ωB97M-V//ωB97X-D3(BJ) predicts that the gas-phase dissociation AlMe2(Me-amd)⁻ → AlMe(Me-amd) + CH3⁻ (Me-amd: N,N'-dimethylacetamidinato) (remark: not checked against measurements; the ion is at best metastable; a dipole-bound anion wouldn't show in this basis) has a dissociation energy (T = 0 K) of 3.01 eV.
ωB97M-V//ωB97X-D3(BJ) gives the gas-phase dissociation AlH3(SMe2)⁻ (in loosely held pieces) → AlH3⁻ + Me2S (remark: not checked against measurements) a dissociation energy (T = 0 K) of 1.01 eV.
ωB97M-V//ωB97X-D3(BJ) predicts that the gas-phase dissociation GaH2(SMe)⁺ → GaH2⁺ + SMe (remark: not checked against measurements) has a dissociation energy (T = 0 K) of 1.63 eV.
ωB97M-V//ωB97X-D3(BJ) gives the gas-phase dissociation Pd(allyl)(OH)⁺ → Pd(OH) + allyl⁺ (remark: not checked against measurements; unsure, as CCSD(T) disagrees) a dissociation energy (T = 0 K) of 2.29 eV.